Computed values

r2SCAN gives the (210) surface of Y3Ge2 (P4/mbm) a surface energy σ of 1.23 J m⁻². r2SCAN predicts that a (110)-oriented surface of hafnium nitride (Hf₂N) (P4₂/mnm) has a surface energy σ of 2.39 J m⁻². r2SCAN+rVV10 gives a (100)-oriented surface of Ga₄SnSb₂Se (I4̄2m) a surface energy σ of 0.69 J m⁻². r2SCAN+rVV10 gives the (110) surface of CsTeF5 (Pnma) a surface energy σ of 0.22 J m⁻². r2SCAN+rVV10 gives a (512̄)-oriented surface of silver magnesium gallium selenide (AgMgGaSe₃) (Cm) a surface energy σ of 0.52 J m⁻². r2SCAN+rVV10 predicts that a (010)-oriented surface of PrGeBi (Cmcm) has a surface energy σ of 0.90 J m⁻². r2SCAN predicts that a (120)-oriented surface of copper zinc titanium selenide (Cu₂ZnTiSe₄) (Pmn2₁) has a surface energy σ of 0.25 J m⁻². r2SCAN gives a (111)-oriented surface of vanadium nickel silicide (V₆NiSi) (Pm3̄) a surface energy σ of 2.70 J m⁻². r2SCAN gives the (116) surface of Sr2Rh3As3 (Immm) a surface energy σ of 0.87 J m⁻². r2SCAN predicts that the (210) surface of PdSnS (P213) has a surface energy σ of 0.91 J m⁻². r2SCAN+rVV10 gives a (101)-oriented surface of TiMoTc intermetallic (Cmcm) a surface energy σ of 3.42 J m⁻². r2SCAN predicts that a (001)-oriented surface of Zn₂Sn₂Sb₃P (C2) (remark: may be polar) has a surface energy σ of 0.57 J m⁻².